First-principles data

| compound | system | functional | remark | result |
|---|---|---|---|---|
| Ir(111), with a quarter layer of O in fcc hollows (2×2), after adsorbing 3.9 Cl per nm² | reaction 1/2 Cl2(g) → Cl(surface), 1.02 nm² cell | rev-vdW-DF2//r²SCAN+rVV10 | r2SCAN+rVV10 missed its lab check | mean reaction energy (from zero up to this coverage) -1.51 eV |
| CHOH* → CH* + OH* on Si-terminated NiSi2(111) | - | harmonic transition-state theory on optB88-vdW//rev-vdW-DF2 | the same calculation in rev-vdW-DF2 missed its lab check on barriers | log10 of the forward rate constant in s⁻¹ (200 °C) 6.2; log10 of the forward rate constant in s⁻¹ (300 °C) 7.3; log10 of the forward rate constant in s⁻¹ (400 °C) 8.1; log10 of the backward rate constant in s⁻¹ (300 °C, per site at unit coverages) -4.9 |
| fcc Cu symmetric tilt Σ5 (210)/[001] GB with N solute | one solute atom per 0.86 nm² | r²SCAN | not checked against measurements | free-surface segregation energy from an interstitial site in bulk Cu (negative if bound) (solute left where the cleavage finds it) -1.16 eV |
| amorphous In-Ga oxide (In:Ga = 1:5) | O atom (bonded to 1 In and 2 Ga at 1.87 to 2.12 Å), defect-free, quenched sample 1 | LAK on r²SCAN geometries | such values missed their lab check; a learned potential made the glass | quadrupole coupling C_Q of ¹⁷O 5.36 MHz |
| the asymmetric 50° grain boundary (-3 0 1)/(-5 -1 8) in C11b MoSi2 | - | r²SCAN | not checked against measurements | grain boundary energy 2.33 J/m² |
| first transition state in the aqueous cleavage of the Si-O bond of Si(CH3)(OH)2-OSi(OH)3 (a cluster model of a low-k organosilicate) by F⁻ | 3 further explicit waters, etchant at 1 mol/L, associative path; at this point: Si-F forms | B3LYP-D4/C-PCM | - | Si-O distance (bond to the leaving group) 1.654 Å; magnitude of the imaginary frequency 116 cm-1; Si-F distance (forming bond) 2.093 Å; angle between the forming bond and the bond to the leaving group 84 degrees |
| wet-etch step in which aqueous HF breaks the Ge-O bond of Ge(GeH3)3-OH (a cluster representing germanium) | 3 further explicit waters, etchant at 1 mol/L, direct path with no adduct | ωB97M-V/C-PCM//B3LYP-D4 | this method missed its lab check | Gibbs energy barrier at 25 °C (largest rise from the reactants or any minimum reached first) 83.6 kJ/mol; log10 of the Eyring rate per bond in s⁻¹ (25 °C, 1 mol/L of etchant) -1.8 |
| Si | Au at a substitutional site, charge +1, no free-carrier scattering | r²SCAN + T-matrix and Boltzmann transport | this method missed its lab check on dopants that give free carriers; rough, as its electronic state depends on the k-points; rough, as an atom is too loosely held to be harmonic; sensitive to a small gap between the defect's levels | threshold defect concentration (lowering the lattice thermal conductivity at 300 K by 10%) 1.1e+17 cm⁻³; threshold defect concentration (lowering the lattice thermal conductivity at 300 K by 50%) 8.8e+18 cm⁻³ |
| the reaction AlH3(N(CH3)3)* → AlH2(N(CH3)3)* + H* on Al-terminated θ-CuAl2(001) precovered with 21.9 Cu per nm² | 1.46 nm² cell | harmonic transition-state theory on r²SCAN+rVV10//rev-vdW-DF2 | the same calculation in rev-vdW-DF2 missed its lab check on clean surfaces' barriers; the surface itself rearranges; the layer rearranges into a lower form than its reference; an adsorbed state may be short-lived; it may split as it lands; the layer has a lower arrangement that the search missed; the barrier may be far too high, as the path may not begin at the reactant's lowest pose; counts from the reactant's rearranged layer; the top may be too high, as its layer is in a higher form than the reactant's; the layer is metastable; may be too fast, as any rise to the separated fragments isn't counted | log10 of the forward rate constant in s⁻¹ (200 °C) 13.0; log10 of the forward rate constant in s⁻¹ (300 °C) 13.1; log10 of the forward rate constant in s⁻¹ (400 °C) 13.1 |
| one excess Ru atom in amorphous carbon hydrogenated to 36 at.% H | charge -1, mean over cells' lowest sites | r²SCAN | the glass is a bond-switching model | Bader charge of Ru 0.49 e; net spin moment 1 μB |
| an isolated pair of neutral He and Os atoms | lowest electronic state found, relative to the separate atoms | scalar-relativistic PBE0 | not checked against measurements; lacks spin-orbit coupling, which matters here | interaction energy (2 Å apart) 0.648 eV; interaction energy (2.2 Å apart) 0.418 eV; interaction energy (2.4 Å apart) 0.266 eV; interaction energy (2.6 Å apart) 0.166 eV; interaction energy (2.8 Å apart) 0.099 eV; interaction energy (3 Å apart) 0.056 eV |
| aqueous conversion of [Cd(C3H4N2)(OH)(H2O)4]⁺ (octahedral, singlet, ligand bound by 1 ring N, protonated at ring N) to [Cd(C3H4N2)(OH)(H2O)3]⁺ (trigonal bipyramidal, singlet, ligand bound by 1 ring N, protonated at ring N) | balanced by liquid water; ligand, in any protonation state: imidazole | LC-ωPBE-D3(BJ)/SMD//B3LYP-D4 with no outer waters | not checked against measurements | standard Gibbs energy change at 25 °C -7.9 kJ/mol |